Calculations on the reaction Al(CH3CH(CH2)CH3)Cl* → AlCl* + CH3CH(CH2)CH3* on Al/Ru-terminated RuAl(110) with rev-vdW-DF2 yield a r(Al···C) of the scissile bond in the transition structure of 3.19 Å, an abs(ν_imag) at the TS, rigid slab of 125 cm⁻¹, a net atomic Bader charges summed over the adsorbate in the transition state of 0.48 e and a zero-point energy contribution to the forward activation barrier of -0.02 eV.